DFT results

| formula | symmetry | functional | mean electron mass [electron masses] |
|---|---|---|---|
| BiNa3S4 | I-43m | LDA | 0.59 |